DFT results

Compound & Case & Method & Remark & Substitution energy (Ga taken from gaseous GaH3 minus 3/2 H2, Ti returned to solid Ti) [eV] & Segregation energy (from the like site 5.1 Å deep, negative if this site is favored) [eV] \\
\hline
Ga_Ti in TiSi(210) (Si/Ti-terminated, site depth 0.8 Å) & lattice constants b < c < a & r2SCAN+rVV10 on rescaled rev-vdW-DF2 geometries & the same calculation in rev-vdW-DF2 missed its lab check on pure metals & 0.89 & -1.37 \\